DFT results

aluminum arsenide (AlAs) (F-43m, no. 216), compression ∥ [111], all other σ_ij = 0 / r²SCAN / separation of the aluminum–arsenic neighbours most extended by the load at 10% applied compressive strain: 2.443 Å / separation of the aluminum–arsenic neighbours most extended by the load at 12% applied compressive strain: 2.443 Å / separation of the aluminum–arsenic neighbours most extended by the load at 14% applied compressive strain: 2.444 Å / separation of the aluminum–arsenic neighbours most extended by the load at 16% applied compressive strain: 2.447 Å / separation of the aluminum–arsenic neighbours most extended by the load at 18% applied compressive strain: 2.450 Å